Calculated properties

When HfTiB2Bi2 (P-3m1) is calculated with the learned potential PET-MAD, at its own relaxed structure and not DFT's, the equilibrium volume predicted by a machine-learned interatomic potential is 18.49 A^3/atom, the formation energy (MLIP relaxation, no DFT) is -0.583 eV/atom and the energy above hull after MLIP-only relaxation is 67 meV/atom.
When hexagonal Ba<sub>2</sub>PbI<sub>6</sub> (P-62m) is calculated with r²SCAN+rVV10, the magnetic moment is 0.0 μB/atom.